First-principles data

Formula; Symmetry; Method; Result
RuSi2Al6; P-62m; DFT-r2SCAN; "density 3.733 g/cm³; mean distance to the nearest neighbour 2.533 Å; lattice constant a 6.729 Å; lattice constant c 3.620 Å; mean distance from the Si site to its 9 nearest neighbours 2.692 Å"
NbZrS2Te2; Cm; r2SCAN+D3(BJ); "density 5.576 g/cm³; mean distance to the nearest neighbour 2.604 Å; lattice constant a 14.02 Å; lattice constant b 3.649 Å; lattice constant c 6.338 Å; β of the conventional cell 112.4 °"